Compound & Symmetry & Case & Functional & Net spin on all the C atoms [electrons] & Net spin on all the Si atoms [electrons] & Net spin on all the Zn atoms [electrons] \\
\hline
3C-SiC & F-43m, #216 & Zn$_{\mathrm{Si}}$ center, S = 1/2 defect in 3C, Q = -1, ~C_3v & PBEsol on HSE06 geometries & 0.84 & 0.08 & 0.08 \\